Computed values

1. Mo(110) slab with a p(2×1) array of O adatoms in threefold-coordinated hollows (½ monolayer), Cl atom (bonded to 3 Mo of the surface; one of 2 alike) of reacted Si2Cl6 (split into Cl4Si2 (on O) and 2 × Cl (on Mo)), adsorption density 0.89 nm⁻²: r2SCAN+rVV10 (remark: other products may be lower) min. Cl-Mo bond length (to surface) 2.48 Å, distance from Cl to the farthest surface Mo atom bonded to it 2.63 Å, Δz above the uppermost heavy atom of the adsorbate-free surface 0.8 Å